Formula & Space group & System & Theory & E$_{surf}$ [J m⁻²] \\
\hline
nickel manganese selenide NiMnSe$_2$ & P-3m1 & (10-11)-oriented surface, a half-occupied layer of Ni termination above Se & r2SCAN meta-GGA & 0.60 \\
barium palladium arsenide BaPd$_2$As$_2$ & P4/mmm & (001)-oriented surface, a half-occupied layer of Ba termination above As & r2SCAN meta-GGA & 0.62 \\
BaClO$_3$V(001) & Pnma & O termination above BaO$_2$ & r2SCAN meta-GGA & 0.33 \\
Nb2VO6 & P42/mnm & (110) surface, ending in 3 O over Nb4V2O6 & r2SCAN meta-GGA & 0.88 \\
orthorhombic ScNbIr2Sb2 & Pmn2_1 & (010)-oriented surface, ScSb termination above Ir & r2SCAN meta-GGA & 1.59 \\
La5O2NS4 & C2/m & (201) surface, ending in S over O & r2SCAN meta-GGA & 0.77 \\
chromium niobium selenide CrNbSe$_5$ & P2$_1$/m & (101)-oriented surface, Se termination above Se, Se and Se & r2SCAN+rVV10 & 0.34 \\
half-Heusler NiSbZn(100) & - & a half-occupied layer of Ni termination above ZnSb & r2SCAN meta-GGA & 1.25 \\
Fe7Sn8 & P2/m & (001) surface, ending in half a plane of Fe over Sn & r2SCAN meta-GGA & 1.00 \\
Sr-Mg-Pd compound SrMg$_4$Pd & Pmma & (001)-oriented surface, Sr termination above 2 Mg & r2SCAN meta-GGA & 0.68 \\
orthorhombic DyPd2Ga & Pnma & (101)-oriented surface, Dy termination above Dy and Pd2Ga & r2SCAN meta-GGA & 1.28 \\
tugarinovite (molybdenum dioxide) & - & (010)-oriented surface, O termination above O and 2 Mo & r2SCAN meta-GGA & 1.68 \\